[BSE on r²SCAN] Nb₂O₈Sr₃ (R3̄m): linear dichroism of the O K edge = 1.11 Mb, depth of the O K edge's first peak under the conduction band by the Bethe-Salpeter equation = 2.3 eV
[BSE on r²SCAN] double perovskite BiLuO₆Sr₂: linear dichroism of the O K edge = 4.41 Mb, depth of the O K edge's first peak under the conduction band by the Bethe-Salpeter equation = 1.6 eV